sapphire (Al2O3), iron-on-aluminum substitution, total magnetic moment 4 μB for q = -1 and 3 μB for q = -2 by r²SCAN (remark: such values missed their lab check) -> full width at half maximum of the emission band at 0 K for hole capture at charge -2 0.67 eV
reaction MoH2(Cp)* → MoH2* + (Cp)* on Si-terminated Mo3Si(110) by rev-vdW-DF2 (remark: this method puts whole depositions too far uphill) -> ΔE_r (each adsorbed species calculated separately) 1.74 eV
gaseous Ga(allyl)3, name: tris(allyl)gallium by ωB97X-D3(BJ) -> zero-point vibrational energy 5.747 eV
InGaZnO4 (amorphous, low density, 4.75 g/cm³), In atom (with a share of the trapped electrons; neighbours O at 2.15, 2.18 and 2.19 Å; nearest metal Ga at 2.77 Å; 1.6 Å from the defect) at an O vacancy (charge 0; the missing O was bonded to 1 In and 1 Ga; nearest metals In at 1.6 Å, Ga at 1.6 Å, In at 3.2 Å, Zn at 3.6 Å and Ga at 3.8 Å) by LAK on r²SCAN geometries (remark: such values missed their lab check, which had only other elements; a learned potential made the glass) -> C_Q(¹¹⁵In) -316 MHz, quadrupolar asymmetry 0.66